Calculated properties

| Crystal | System | Functional | Remark | Result |
|---|---|---|---|---|
| hydrogenated amorphous silicon carbide (SiC:H) with 42% H (modelled as Si40C44H60) | one NH3 molecule, at one cell's bottleneck, in a ring of 9 Si and 9 C atoms, centred 1.63 Å from the nearest atom of the undisturbed glass, closest contact H to H 1.81 Å | r2SCAN+rVV10 | not checked against measurements; the glass is a bond-switching model | bottleneck energy of the easiest permeation path through the glass, relative to the permeant in vacuum 1.23 eV; diffusion barrier (highest point on the lowest-barrier path through the glass, relative to the lowest-energy site) 1.74 eV; ΔE_ZPE for the barrier to permeation 0.15 eV |
| OSG (SiCOH) with one methyl group per Si atom (modeled as Si22C22O33H66) | one H2 molecule | r2SCAN on r2SCAN+rVV10 geometries | not checked against measurements; the glass is a bond-switching model | overall permeation barrier along the optimal minimum-energy path (MEP) through the glass, referenced to the isolated gas species (5-cell median) 0.21 eV; median diffusion barrier over 5 cells (highest point on the lowest-barrier path through the glass, relative to the lowest-energy site) 0.24 eV |